First-principles data

We ran DFT (PBEsol) on Sc4InAl3N8 (R3m) and found that its mean electron effective mass is 0.36 electron masses.

When Y2Cu3Zn (R-3m, rhombohedral) is calculated with HSE06 hybrid DFT, the calculated band gap is 0.00 eV.

We ran HSE06 hybrid DFT on CdInBiTe (R3m, rhombohedral) (remark: doubtful: it includes the strain energy of another functional's geometry) and found that its formation energy is -0.31 eV per atom.

We ran HLE17 on NaAsCO (R-3, rhombohedral) (remark: doubtful) and found that its mean electron effective mass is 3.34 electron masses.

When CdZnSe2 (Pmn21, orthorhombic) is calculated with r2SCAN meta-GGA, the lattice constant a is 4.144 Å, the lattice constant b is 7.291 Å, the lattice constant c is 6.784 Å, the density is 5.440 g/cm³ and the mean distance to the nearest neighbour is 2.501 Å.

When Hg4SSe3 (P-4m2, tetragonal) is calculated with DFT (PBEsol), the lowest optical phonon at the zone centre (negative if imaginary) is 17.44 cm⁻¹.

When MgCdS2 (R3m) (-0.5% uniaxial strain along [0001]) is calculated with DFT (PBEsol), the energy relative to the unstrained cell is 0.154 meV/atom and the uniaxial stress, positive in tension is -0.341 GPa.

When Sr3Ca3CoCu2Al3 (Cm) (at 0.5 GPa) is calculated with HSE06 hybrid DFT, the volume is 30.6 Å³ per atom.

We ran r2SCAN meta-GGA on TaRuAgCu (Pmmm) and found that its density is 12.67 g/cm³, its mean distance to the nearest neighbour is 2.595 Å, its lattice constant a is 3.569 Å, its lattice constant b is 3.767 Å, its lattice constant c is 4.420 Å and its mean distance from the Ag site to its 12 nearest neighbours is 2.780 Å.

We ran HISS on Ni2CoIn3 (Cmmm, orthorhombic) and found that its calculated band gap is 0.00 eV.

We ran r2SCAN meta-GGA on MgZn5O6 (P3m1, trigonal) and found that its formation energy is -1.84 eV per atom.

When YHf2 (R-3m, rhombohedral) is calculated with MACE-MPA-0 (machine-learned potential), the elastic constant C44 is 39.74 GPa, the Poisson's ratio (Hill average) is 0.290, the longitudinal speed of sound in a polycrystal is 3.698 km/s, the transverse speed of sound in a polycrystal is 2.011 km/s and the elastic Debye temperature is 228.3 K.

When SrFe2PAs (I4mm, tetragonal) is calculated with DFT (PBEsol), the lowest optical phonon at the zone centre (negative if imaginary) is 124.1 cm⁻¹.

We ran PET-OMat-S (machine-learned potential) on NbZnPt2 (P4/mmm, tetragonal) and found that its elastic constant C44 is 23.32 GPa, its Poisson's ratio (Hill average) is 0.403, its longitudinal speed of sound in a polycrystal is 4.364 km/s, its transverse speed of sound in a polycrystal is 1.761 km/s and its elastic Debye temperature is 236.4 K.

When Ge5Si7 (P3m1, trigonal) (in the unit cell of Sn5Si7) is calculated with HISS, the calculated smallest direct gap is 0.681 eV.

We ran r2SCAN meta-GGA on WRuCu2 (Cmcm, orthorhombic) and found that its lowest optical phonon at the zone centre (negative if imaginary) is 27.86 cm⁻¹.